Computed values

HISS predicts that interstitial Hf in monoclinic HfO2 (P21/c) (net spin 0 μB at charge +4 and 1 μB at charge +3) (remark: an unsure charge correction; the host also self-traps holes; such values missed their lab check) has an E_em for hole capture at q = +3 (vertical, if radiative) of 2.95 eV and a vertical photoionisation energy for hole release from charge state +4 of 4.76 eV.

r2SCAN on HSE06 geometries predicts that P on Si's site next to interstitial N in 4H-SiC (P63mc) (4H polytype, charge +1, spin 1/2, on the quasi-cubic site of Si, about C1 symmetry, nucleus: C with 1 P at 1.79 Å and 3 Si at 1.88 to 1.95 Å, 2.7 Å from the atom with the most spin) has an integrated spin magnetization in the atom's Voronoi volume of 0.030 electrons.

RPBE//rev-vdW-DF2 gives *SiHCl₃ → *SiHCl₂ + *Cl on the Ni/Si-terminated NiSi(111) facet (remark: a lower path, on which other bonds change too, may exist; the reactant is unbound in this method, so this means little) an intrinsic activation energy of the surface step, from the adsorbed reactant of 0.90 eV.

r2SCAN+rVV10 gives Ca-substituted Pbca Hf₀.₅Zr₀.₅O₂ (antipolar orthorhombic), Ca/(all cations) = 3.12%, compensating O vacancy site fraction = 1.56% (lattice-matched to the polar phase's (001) plane under 0% biaxial strain, own minimum-energy orientation, cation disorder from a single Zr₁₆Hf₁₅CaO₆₃ SQS) a cell volume divided by the number of cation sites of 33.63 Å³ and a mean in-plane stress (tensile positive) of 1.6 GPa.